First-principles data

Task: estimate the SevenNet-0 (machine-learned potential) result for YSc2In3Se6 (space group C2/m).
Answer: lowest zone-center optical phonon frequency (negative if imaginary) 29.83 cm^-1

Task: estimate the DFT (PBEsol) result for MgAs2O6 (space group C2/m) (on the lattice of MgV2O6).
Answer: lowest zone-center optical phonon frequency (negative if imaginary) 96.04 cm^-1, average ε∞ 3.635 and static refractive index n(0) averaged over directions 1.907

Q: What does HSE06+D3(BJ) give for SnBrI3 (space group P21) (at 4 GPa) (remark: doubtful)?
A: The lowest zone-center optical phonon frequency (negative if imaginary) is 20.68 cm^-1.

Task: estimate the hybrid DFT (HSE06) result for CaZnPb (space group P6_3mc) (at 0.5 GPa).
Answer: lowest zone-center optical phonon frequency (negative if imaginary) 67.67 cm^-1

Q: What does SOGGA give for YPd2Sn (space group Fm-3m) (at 2.5 GPa)?
A: The lowest zone-center optical phonon frequency (negative if imaginary) is 76.56 cm^-1.

Q: What does PET-OMat-S (machine-learned potential) give for Ca6ZrSe8 (space group Fm-3m)?
A: The lowest zone-center optical phonon frequency (negative if imaginary) is 73.99 cm^-1.

Q: What does DFT (PBEsol) give for AlPO4 (space group F-43m) (in the unit cell of AlVO4)?
A: The lowest zone-center optical phonon frequency (negative if imaginary) is 182.5 cm^-1.

Task: estimate the PET-OMat-S (machine-learned potential) result for Ba2PI (space group P-3m1).
Answer: lowest zone-center optical phonon frequency (negative if imaginary) 40.75 cm^-1, lattice thermal conductivity (κxx + κyy + κzz)/3 at room temperature 1.101 W m⁻¹ K⁻¹, κ_lat ⊥ c at room temperature 1.328 W m⁻¹ K⁻¹, c-axis lattice thermal conductivity at room temperature 0.648 W m⁻¹ K⁻¹ and mean κ_lat of the monoisotopic crystal at room temperature 1.103 W m⁻¹ K⁻¹